diamond cubic Si [Fd-3m], Te on Si's site next to a vacancy of Si, charge -1, spin 1/2, about Cs symmetry, nucleus: Te with 3 Si at 2.62 to 2.64 Å, part of the defect, 3.32 Å from the atom with the most spin by r2SCAN on HSE06 geometries (remark: the isotropic part lacks core polarization; in a test radical the isotropic part was over 25% off the all-electron value) -> isotropic ¹²⁵Te hyperfine coupling a -0.39 MHz, axial ¹²⁵Te hyperfine coupling b (A∥ = a + 2b) 7.15 MHz